When AuPt [P-6m2] (biaxial ε∥ = +2.25%, (0001) plane) is calculated with PBEsol, the mean Fermi velocity is 6.233 10⁵ m/s and the mean in-plane stress, positive in tension is 7.158 GPa.
We ran PBE+D3(BJ) on Na2CO3 [C2/m] (biaxial ε∥ = +3%, (010) plane) and found that its theoretical band gap is 3.63 eV.
When In2PAs [P-4m2] (at 2 GPa) is calculated with PBE (remark: doubtful: the gap is so narrow that the bands may be crossed or inverted), the theoretical band gap is 0.09 eV.
We ran MACE-MPA-0 (machine-learned potential) on InScO3 [R3c] and found that its bulk modulus is 162 GPa.
We ran PET-OMat-S+D3(BJ) (machine-learned potential) on SnSi7C8 [P3m1] (+4.5% shear strain between [0001] and [1-100]) and found that its energy relative to the unstrained cell is 9.303 meV/atom and its shear stress is 6.124 GPa.
When Al2Ga2Bi2Se9 [Pbam] is calculated with HSE06@PBE, the theoretical smallest direct gap is 1.325 eV.
We ran PBE on Co3Pd3GeSi2 [P-6] and found that its magnetic moment is 0.21 μB/atom.
When NbTa2C3 [I4/mmm] is calculated with rSCAN, the density of states within about 0.2 eV of the Fermi level is 0.267 states/eV per atom.
When Ca3BN3 [P4/mmm] is calculated with PBEsol, the electron effective mass is 0.36 m_e.
When La2Au2MgSn [P3m1] is calculated with PET-OMat-S (machine-learned potential), the volume is 26.8 Å³/atom.
When ZrS2 [I41/amd] is calculated with GFN1-xTB (tight binding) (remark: doubtful: it relaxed to a cell whose proportions differ from the given one's by over 8%), the volume is 24.0 Å³/atom.
When Li6MgI8 [Fm-3m] is calculated with PBEsol, the volume is 27.4 Å³/atom.
We ran PBE on Sn2Cu3Ag3 [Pmm2] and found that its volume is 17.1 Å³/atom.
When ordered SnS0.2Se1.8 [P3m1] is calculated with PBE+D3(BJ), the formation energy is -0.38 eV/atom.
When AlInCO [P3m1] (biaxial ε∥ = -2.4%, (0001) plane) is calculated with PBEsol, the energy relative to the unstrained cell is 13.13 meV/atom and the mean in-plane stress, positive in tension is -6.502 GPa.
We ran LDA on cubic double perovskite Sr2MgTeO6 (remark: doubtful) and found that its hole mass (harmonic mean over directions) is 1.089 m_e.
When ordered NbAs0.75P0.25 [Cm] is calculated with PBEsol, the volume is 16.7 Å³/atom.
When wurtzite AlN [P63mc] (at the lattice parameters of GaN) is calculated with RPBE, the mean electronic relative permittivity is 4.682, the long-wavelength refractive index (mean over directions) is 2.164 and the birefringence (extraordinary less ordinary index) is 0.058. As measured, unstrained AlN (P63mc) has an electronic permittivity of 4.6. As measured, unstrained AlN (wurtzite, P63mc) has a refractive index of 2.2 (300 K).
When Ga3SbAs2 [P3m1] is calculated with r2SCAN+D3(BJ), the theoretical band gap is 0.00 eV.
We ran EAM (force field) on Cu3AgPt [R3m] ((11-20) in-plane biaxial strain of +3.6%, no out-of-plane cell relaxation) and found that its energy relative to the unstrained cell is 27.67 meV/atom and its mean in-plane stress, positive in tension is 8.511 GPa.
We ran LDA on SrNi2Ge2 [I4/mmm] (+3% uniaxial strain along [001], other dimensions held) and found that its density of states within about 0.2 eV of the Fermi level is 0.641 states/eV per atom, its energy relative to the unstrained cell is 5.118 meV/atom and its uniaxial stress, positive in tension is 3.081 GPa.
We ran PBE on VTiO4 [C2/c] and found that its shortest distance from V to another atom is 1.810 Å.
We ran PBE on Pb2FeNbO6 [P4/mmm] (+0.5% biaxial strain in the (100) plane) and found that its volume is 13.1 Å³/atom.
When AlB5P6 [Amm2] is calculated with MACE-MPA-0 (machine-learned potential) (remark: doubtful: it includes the strain energy of another functional's geometry), the formation energy is 0.09 eV/atom.